DFT results

crystal & symmetry & case & theory & remark & result & lab value \\
\hline
GeSnC2 & R3m & - & MACE-MPA-0 (machine-learned potential) & - & average volume per atom 15 Å³/atom & - \\
ordered Hf₀.₂₅Zr₀.₇₅O₂ & Amm2, no. 38 & - & mBJ & doubtful & hole effective mass (harmonic mean over directions) 1.579 m0 & - \\
Si₆GeSn₅ & P3m1, no. 156 & -3% biaxial strain in the (0001) plane, other dimensions held & GGA-PBE & - & energy relative to the unstrained structure 24.37 meV/atom; average in-plane stress (tensile positive) -5.102 GPa & - \\
4H-SiC & - & - & HSE06@PBE & - & computed smallest direct gap 4.409 eV & SiC (3C, F-43m): smallest direct gap 6.0 eV (298 K) \\
MgTi & R3̄m, no. 166 & - & GGA-PBE & - & average volume per atom 19 Å³/atom & - \\
ZrSSe & P3m1, no. 156 & -2.4% uniaxial strain along [11-20] & PET-OMAD-S+D3(BJ) (machine-learned potential) & - & lowest zone-centre optic mode frequency (negative when imaginary) 125.7 cm⁻¹ & - \\
AlBN₂ & P4̄m2, no. 115 & -1.2% biaxial strain in the (001) plane & LDA (VWN) & - & electron effective mass 0.42 m0 & - \\
GaFe₃Ti₂ & P6₃/mmc, no. 194 & - & PET-OMat-S (machine-learned potential) & - & Hill-averaged shear modulus GH 68.72 GPa; Young's modulus (Voigt–Reuss–Hill average) 180.5 GPa; elastic modulus C11 285.7 GPa; elastic modulus C12 89.45 GPa; elastic modulus C13 104.3 GPa; elastic modulus C33 281.7 GPa & - \\
ZnGePAs & I2₁2₁2₁, no. 24 & +2% uniaxial strain along [010] & GGA-PBE & - & average volume per atom 22 Å³/atom & - \\
B2 NiAl & Pm-3m & - & revPBE & - & near-Fermi-level density of states (DOS, window half-width ≈ 0.2 eV) 0.417 states/eV per atom; mean Fermi velocity ⟨vF⟩ 7.278 10⁵ m/s & - \\
NbSiC₂ & P3m1, no. 156 & +0.75% uniaxial strain along [1-100] & GGA-PBEsol & - & mean strain normal to the load axis -0.173 % & - \\
Zn4Se3Te & P3m1 & - & HSE06@PBE & - & computed smallest direct gap 1.413 eV & - \\